Calculated properties

r²SCAN+rVV10 gives amorphous Sb32Ge25Ga13Se30 (remark: a learned potential made the glass) a cv (harmonic, 500 K) of 0.273 kJ/(kg K) and a cv (harmonic, 600 K) of 0.274 kJ/(kg K). r²SCAN+rVV10 gives amorphous B52Si35Ca13 oxide (remark: a learned potential made the glass; the cells have voids) a cv (harmonic, 100 K) of 0.306 kJ/(kg K), a cv (harmonic, 150 K) of 0.457 kJ/(kg K), a cv (harmonic, 200 K) of 0.587 kJ/(kg K), a cv (harmonic, 250 K) of 0.699 kJ/(kg K), a cv (harmonic, 300 K) of 0.795 kJ/(kg K) and a cv (harmonic, 400 K) of 0.947 kJ/(kg K). r²SCAN+rVV10 gives amorphous Si83Zr9Al8 oxide (remark: a learned potential made the glass; the cells have voids) a cv (harmonic, 500 K) of 0.899 kJ/(kg K) and a cv (harmonic, 600 K) of 0.957 kJ/(kg K). r²SCAN+rVV10 gives amorphous Ge19Se55Te26 (remark: a learned potential made the glass) a cv (harmonic, 100 K) of 0.200 kJ/(kg K), a cv (harmonic, 150 K) of 0.233 kJ/(kg K), a cv (harmonic, 200 K) of 0.249 kJ/(kg K), a cv (harmonic, 250 K) of 0.258 kJ/(kg K), a cv (harmonic, 300 K) of 0.263 kJ/(kg K) and a cv (harmonic, 400 K) of 0.268 kJ/(kg K).